At the the study of doping limits (r2SCAN, against HSE06's band edges) level, TaBO₄ (I4₁/amd) shows an n-type Fermi-level pinning position below the conduction band edge of -0.03 eV. At the the study of doping limits (r2SCAN+rVV10, against HSE06's band edges) level, Ag₂Ga₂TeS₃ (C2) shows an n-type Fermi-level pinning position below the conduction band edge of 0.67 eV, a Fermi-level limit for hole doping, measured upward from the top of the valence band of 0.23 eV and a larger of the n-type and p-type doping limits of 0.67 eV. According to the study of doping limits (r2SCAN, against HSE06's band edges), AgBSe₂ (I4̄2d) has an n-type Fermi-level pinning position below the conduction band edge of 2.03 eV. According to the study of doping limits (r2SCAN, against HSE06's band edges), pyrochlore Y₂Ge₂O₇ has an n-type Fermi-level pinning position below the conduction band edge of 0.73 eV and a Fermi-level limit for hole doping, measured upward from the top of the valence band of 1.31 eV. At the the study of doping limits (r2SCAN, against HSE06's band edges) level, K2SnO3 (Pnma) shows an n-type Fermi-level pinning position below the conduction band edge of -0.45 eV. At the the study of doping limits (r2SCAN, against HSE06's band edges) level, Y₇Cu₃Te₁₂ (yttrium copper telluride) (P1) shows an n-type Fermi-level pinning position below the conduction band edge of 0.71 eV and a Fermi-level limit for hole doping, measured upward from the top of the valence band of 0.07 eV. At the the study of doping limits (r2SCAN, against HSE06's band edges) level, chalcopyrite AgAlS₂ shows an n-type Fermi-level pinning position below the conduction band edge of 1.139 eV and a Fermi-level limit for hole doping, measured upward from the top of the valence band of -0.04 eV. At the the study of doping limits (r2SCAN+rVV10, against HSE06's band edges) level, LiCu₃TiTe₄ (lithium copper titanium telluride) (P4̄3m) shows an n-type Fermi-level pinning position below the conduction band edge of 1.29 eV, a Fermi-level limit for hole doping, measured upward from the top of the valence band of -0.06 eV and a min(n-type doping limit below CBM, p-type doping limit above VBM) of -0.06 eV. According to the study of doping limits (r2SCAN, against HSE06's band edges), NaScGe₂O₆ (C2/c) has an n-type Fermi-level pinning position below the conduction band edge of 0.81 eV, a Fermi-level limit for hole doping, measured upward from the top of the valence band of 1.70 eV and a min(n-type doping limit below CBM, p-type doping limit above VBM) of 0.81 eV. At the the study of doping limits (r2SCAN, against HSE06's band edges) level, CdZnS2 (P-4m2) shows an n-type Fermi-level pinning position below the conduction band edge of -0.41 eV and a Fermi-level limit for hole doping, measured upward from the top of the valence band of -0.08 eV. At the the study of doping limits (r2SCAN+rVV10, against HSE06's band edges) level, BiAuO₂ (bismuth gold oxide) (P2₁/m) shows an n-type Fermi-level pinning position below the conduction band edge of 0.32 eV and a Fermi-level limit for hole doping, measured upward from the top of the valence band of -0.22 eV. According to the study of doping limits (r2SCAN, against HSE06's band edges), pirquitasite (Ag₂ZnSnS₄) (I4̄) has an n-type Fermi-level pinning position below the conduction band edge of 0.13 eV and a Fermi-level limit for hole doping, measured upward from the top of the valence band of 0.14 eV.